Zr3GaO (space group Cmcm) was studied in SOGGA, where its average volume per atom equals 16 Å³ per atom.
Within optB88-vdW, CaSnZn (space group Cmcm) is found to have a mean density of states in a window of roughly ±0.4 eV centred on EF of 0.241 states/eV per atom.